crystal	symmetry	case	method	result	expt.
trigonal Sr2SF2	P-3m1	-	r2SCAN meta-GGA	calculated density 3.94 g/cm³; decomposition energy (negative if stable) 27 meV per atom; E_coh per atom 5.16 eV/atom	-
triclinic CeHf7O16	P1	-	r2SCAN meta-GGA	calculated density 9.92 g/cm³; decomposition energy (negative if stable) 44 meV per atom; E_coh per atom 7.66 eV/atom	-
orthorhombic Sr2Au3Bi	Pmmn	ISPIN = 1	r2SCAN meta-GGA	calculated density 9.78 g/cm³; E_coh per atom 3.47 eV/atom; electronic DOS g(EF) 0.302 per eV per atom	-
monoclinic BaAg(SO4)2	C2/m	-	r2SCAN meta-GGA	calculated density 3.84 g/cm³; decomposition energy (negative if stable) 25 meV per atom; E_coh per atom 4.47 eV/atom	-
AgPS3	C2/m	-	r2SCAN meta-GGA	calculated density 3.51 g/cm³; decomposition energy (negative if stable) 6 meV per atom; E_coh per atom 3.26 eV/atom	-
monoclinic ordered W0.2Mo0.8	C2/m	-	r2SCAN meta-GGA	calculated density 12.01 g/cm³; decomposition energy (negative if stable) 3 meV per atom; E_coh per atom 6.09 eV/atom; electronic DOS g(EF) 0.52 per eV per atom	-
orthorhombic MnFeP	Pnma	-	r2SCAN meta-GGA	calculated density 6.78 g/cm³; decomposition energy (negative if stable) 36 meV per atom; E_coh per atom 4.26 eV/atom; electronic DOS g(EF) 0.19 per eV per atom	-
olivine magnesium orthosilicate	-	-	r2SCAN+U	calculated density 3.23 g/cm³; decomposition energy (negative if stable) -28 meV per atom	density = 3.222 g/cm³ (forsterite)
TmYO3	C2	-	r2SCAN meta-GGA	calculated density 7.03 g/cm³; decomposition energy (negative if stable) 3 meV per atom	-
hexagonal Ir7B3	P6_3mc	-	r2SCAN meta-GGA	calculated density 18.89 g/cm³; decomposition energy (negative if stable) 169 meV per atom; E_coh per atom 6.86 eV/atom; electronic DOS g(EF) 0.75 per eV per atom	-
wurtzite lanthanum nitride	-	-	r2SCAN+rVV10	calculated density 5.86 g/cm³; decomposition energy (negative if stable) 56 meV per atom; E_coh per atom 6.05 eV/atom	LaN (Fm-3m): cohesive energy = 1205 kJ/mol (heats of formation); LaN (cubic, Fm-3m): density = 6.73 g/cm³ (298 K)
tetragonal Ba2Sr2As2O	I4/mmm	-	r2SCAN+rVV10	calculated density 4.98 g/cm³; decomposition energy (negative if stable) -62 meV per atom; E_coh per atom 4.38 eV/atom	-
hexagonal Li8GeO6	P6_3cm	-	r2SCAN meta-GGA	calculated density 2.69 g/cm³; decomposition energy (negative if stable) 4 meV per atom; E_coh per atom 4.31 eV/atom	-
cubic Sc2Ir	Fd-3m	-	r2SCAN meta-GGA	calculated density 8.12 g/cm³; decomposition energy (negative if stable) 50 meV per atom; E_coh per atom 5.85 eV/atom; electronic DOS g(EF) 1.07 per eV per atom	-
cubic Cd3BeTe4	P-43m	-	r2SCAN+rVV10	calculated density 5.69 g/cm³; decomposition energy (negative if stable) 29 meV per atom; E_coh per atom 2.69 eV/atom	-
tetragonal BeGaAlTe4	I-4	-	r2SCAN meta-GGA	calculated density 5.03 g/cm³; decomposition energy (negative if stable) 2 meV per atom; E_coh per atom 3.24 eV/atom	-
ZnAlPS	R3m	-	DFT (PBEsol)	calculated density 3.25 g/cm³; decomposition energy (negative if stable) -7 meV per atom	-
tetragonal Zr3Te2	I4/mmm	-	r2SCAN meta-GGA	calculated density 6.61 g/cm³; decomposition energy (negative if stable) 30 meV per atom; E_coh per atom 5.16 eV/atom; electronic DOS g(EF) 0.37 per eV per atom	-
spinel Lu2MgSe4	-	-	r2SCAN+rVV10	calculated density 6.18 g/cm³; decomposition energy (negative if stable) -2 meV per atom; E_coh per atom 5.03 eV/atom	-
trigonal Li2BaMnV2O8	P-3	-	r2SCAN+U	calculated density 4.15 g/cm³; decomposition energy (negative if stable) -2 meV per atom	-
Ca2HgZnSe4	I-42m	-	r2SCAN+rVV10	calculated density 4.59 g/cm³; decomposition energy (negative if stable) 238 meV per atom; E_coh per atom 3.41 eV/atom	-
cubic Nb9Mo7	Pm-3m	-	r2SCAN meta-GGA	calculated density 9.30 g/cm³; decomposition energy (negative if stable) 11 meV per atom; E_coh per atom 6.17 eV/atom; electronic DOS g(EF) 0.61 per eV per atom	-
orthorhombic ZnSeO3 (zinc selenite)	Pnma	-	r2SCAN meta-GGA	calculated density 5.57 g/cm³; decomposition energy (negative if stable) 44 meV per atom; E_coh per atom 3.65 eV/atom	ZnSeO3 (α): density = 3.94 g/cm³
hexagonal Ra2CrNbO6	P6_3/mmc	-	r2SCAN+U	calculated density 8.18 g/cm³; decomposition energy (negative if stable) -48 meV per atom	-